- β-Si3N4 (P63/m), S atom occupying a N lattice site, N 2c site on the threefold axis, -1 charge state: DFT-PBEsol (remark: its small supercell probably lowers the symmetry) distance from S to Si (the nearest Si) 2.05 Å, stretching force constant between S and Si (the nearest Si) 16.0 eV/Å², distance from S to Si (the 2nd nearest Si) 2.06 Å, stretching force constant between S and Si (the 2nd nearest Si) 15.1 eV/Å², distance from S to Si (the 3rd nearest Si) 3.09 Å, stretching force constant between S and Si (the 3rd nearest Si) 0.9 eV/Å²